At the r²SCAN+rVV10 level, interstitial Pt in Ge4Se3S [P-1] (an ordered alloy) shows a Bader charge of the Pt atom (defect charge +2) of -0.30 e and a Bader charge of the Pt atom (defect charge 0) of -0.38 e.
At the r²SCAN level, interstitial Pt in InAl7N8 [Cm] (an ordered alloy) shows a Bader charge of the Pt atom (defect charge +4) of 0.74 e, a Bader charge of the Pt atom (defect charge +2) of -0.14 e, a Bader charge of the Pt atom (defect charge +1) of -0.52 e and a Bader charge of the Pt atom (defect charge 0) of -0.79 e.